First-principles data

Task: estimate the PET-MAD-S 1.6 (machine-learned potential) result for Nowotny–Juza lithium zinc phosphide (-1% uniaxial strain along [001]).
Answer: ΔE vs. the undeformed cell 0.585 meV/atom and uniaxial tensile stress (negative in compression) -1.192 GPa

Q: What does DFT (PBE) give for B<sub>2</sub>NP (P-4m2) (+1.5% uniaxial strain along [001])?
A: The ΔE vs. the undeformed cell is 2.755 meV/atom and the uniaxial tensile stress (negative in compression) is 6.747 GPa.

Q: What does PET-OMAD-S (machine-learned potential) give for cadmium telluride (CdTe) (+1.2% biaxial strain in the (001) plane)?
A: The ΔE vs. the undeformed cell is 1.137 meV/atom and the mean in-plane normal stress in the tension-positive convention is 0.458 GPa.

Q: What does PET-MAD-S 1.6 (machine-learned potential) give for iridium (Ir) (+3.6% uniaxial strain along [001])?
A: The ΔE vs. the undeformed cell is 21.52 meV/atom and the uniaxial tensile stress (negative in compression) is 13.92 GPa.

Q: What does DFT-LDA give for graphite (carbon) (P6<sub>3</sub>/mmc) (+0.5% biaxial strain in the (0001) plane)?
A: The ΔE vs. the undeformed cell is 1.731 meV/atom and the mean in-plane normal stress in the tension-positive convention is 6.317 GPa.

Q: What does PET-MAD-S 1.6 (machine-learned potential) give for zinc oxide (ZnO) (F-43m) (+2.4% uniaxial strain along [110])?
A: The ΔE vs. the undeformed cell is 2.079 meV/atom and the uniaxial tensile stress (negative in compression) is 2.409 GPa.

Q: What does PET-OMAD-S (machine-learned potential) give for GaAlP<sub>2</sub> (P-4m2) (+3.6% biaxial strain in the (110) plane)?
A: The ΔE vs. the undeformed cell is 18.33 meV/atom and the mean in-plane normal stress in the tension-positive convention is 3.893 GPa.

Q: What does SCAN give for alpha-germanium telluride (+1.6% biaxial strain in the (0001) plane)?
A: The ΔE vs. the undeformed cell is 4.009 meV/atom and the mean in-plane normal stress in the tension-positive convention is 1.547 GPa.

Q: What does DFT (PBEsol) give for lead titanate (PbTiO<sub>3</sub>) (P4mm) (+2.25% biaxial strain in the (001) plane, other dimensions held)?
A: The ΔE vs. the undeformed cell is 12.62 meV/atom and the mean in-plane normal stress in the tension-positive convention is 6.966 GPa.

Q: What does EAM (force field) give for B2 MgAg (Pm-3m) (+2.4% biaxial strain in the (110) plane)?
A: The ΔE vs. the undeformed cell is 8.576 meV/atom and the mean in-plane normal stress in the tension-positive convention is 2.736 GPa.

Task: estimate the MEAM (force field) result for alpha-calcium (-1% biaxial strain in the (111) plane).
Answer: ΔE vs. the undeformed cell 0.989 meV/atom and mean in-plane normal stress in the tension-positive convention -0.373 GPa

Task: estimate the MACE-MPA-0 (machine-learned potential) result for B2 PdCu (-1% uniaxial strain along [110]).
Answer: ΔE vs. the undeformed cell 0.392 meV/atom and uniaxial tensile stress (negative in compression) -0.871 GPa